{"compound": "gas-phase reaction CH3C(NH)NH2 → CH2C(NH)NH2 + H", "method": "a collision-limit estimate on PBE0-D3(BJ) with Lindemann falloff", "remark": "not checked against measurements", "log10(k_max / s⁻¹) at 300 °C in 100 Pa N2, with k_max an upper bound on the rate constant": -18.5}